DFT results

formula, space group, case, method, remark, result
SnO, P63mc, on the lattice of PbO, r2SCAN+rVV10, -, elastic constant C11 33.12 GPa; elastic constant C12 45.03 GPa; elastic constant C13 2.24 GPa; elastic constant C33 16.04 GPa; elastic constant C44 12.70 GPa
Ti3NiPt2, "R3m, No. 160", -, PET-OMat-S (machine-learned potential), -, elastic constant C11 136.3 GPa; elastic constant C12 149.1 GPa; elastic constant C13 114.6 GPa; elastic constant C33 159.9 GPa; elastic constant C44 6.34 GPa
MoNi3, R-3m, -, EAM (force field), -, elastic constant C11 180.4 GPa; elastic constant C12 89.91 GPa; elastic constant C13 67.43 GPa; elastic constant C33 249.1 GPa; elastic constant C44 25.61 GPa
Bi5Hf3In, "P6/mmm, No. 191", -, PET-OMat-S (machine-learned potential), -, elastic constant C11 105.7 GPa; elastic constant C12 49.65 GPa; elastic constant C13 15.29 GPa; elastic constant C33 66.55 GPa; elastic constant C44 -1.72 GPa
NiHgC4N4S4, "I-4, No. 82", -, MACE-MPA-0 (machine-learned potential), -, elastic constant C11 20.33 GPa; elastic constant C12 -2.18 GPa; elastic constant C13 2.54 GPa; elastic constant C33 6.02 GPa; elastic constant C44 -3.13 GPa
TiAuNiGa, F-43m, -, PET-OMat-S (machine-learned potential), doubtful: the cell is unstable against strain in DFT, elastic constant C11 138.5 GPa; elastic constant C12 148.2 GPa; elastic constant C44 45.60 GPa
NaTaF6, P42/mcm, -, GGA-PBEsol, -, elastic constant C11 45.97 GPa; elastic constant C12 17.02 GPa; elastic constant C13 14.78 GPa; elastic constant C33 38.15 GPa; elastic constant C44 -1.34 GPa
NiAuSn, F-43m, -, SevenNet-0 (machine-learned potential), -, elastic constant C11 85.10 GPa; elastic constant C12 101.9 GPa; elastic constant C44 -24.21 GPa